According to PBEsol, the band of the bend of OH bonded to Si (the highest in wavenumber of 3 such; one mode per cell) at the reacting site after the step O-H* + Si(nPr)(OMe)3 → O-Si(OMe)3* + C3H8 on α-cristobalite SiO2(101) with 4.9 single silanols per nm² (1.6 nm² cell) (remark: not checked against measurements; the product may have lower forms; rough, from few k-points) has an integrated IR absorption intensity per cell, summed over both in-plane polarisations of 48 km/mol.